Calculated properties

Task: estimate the DFT-PBEsol result for TiTa3Nb2Ge3 (No. 146).
Answer: formation energy -0.02 eV/atom

Q: What does r2SCAN+D3(BJ)-ATM give for InGaO2 (No. 166) (remark: doubtful: it includes the strain energy of another functional's geometry)?
A: The formation energy is -1.68 eV/atom.

Task: estimate the DFT (LDA) result for Mg4ZnS3Se2 (No. 8) (remark: doubtful: it includes the strain energy of another functional's geometry).
Answer: formation energy -1.21 eV/atom

Task: estimate the PET-OMAD-S (machine-learned potential) result for SrMgAuAg (No. 160).
Answer: formation energy -0.45 eV/atom

Task: estimate the SevenNet-l3i5 (machine-learned potential) result for BaIr2PdGa4 (No. 166).
Answer: formation energy -0.51 eV/atom

Q: What does DFT-r2SCAN give for CaIrGa6 (No. 123)?
A: The formation energy is -0.45 eV/atom.

Q: What does r2SCAN+D3(BJ) give for NbW2Se6 (Cm)?
A: The formation energy is -0.73 eV/atom.

Task: estimate the PBEsol+D3(BJ) result for Be4SbAsN6 (No. 8).
Answer: formation energy -0.60 eV/atom

Q: What does DFT-r2SCAN give for RbKCdSi (No. 38)?
A: The formation energy is -0.07 eV/atom.

Q: What does DFT-HSE06 give for Co5GaBC (No. 44) (remark: doubtful: it relaxed to a cell whose proportions differ from the given one's by over 8%)?
A: The formation energy is 0.00 eV/atom.

Task: estimate the DFT-PBEsol result for Ga6P2As3Sb (Pmm2).
Answer: formation energy -0.29 eV/atom

Task: estimate the MS-PBEl result for Li2RaSnSe4 (I-42m).
Answer: formation energy -1.20 eV/atom